formula  space group  system  functional  result
GdCoPbSi₂  Aem2  at 10 gigapascals  PBEsol  longest center-to-vertex distance in the Gd coordination polyhedron 3.353 Å; relative volume change -8.112 %
Gd₃NbO₇  C222₁  -  PBEsol  longest center-to-vertex distance in the Gd coordination polyhedron 2.466 Å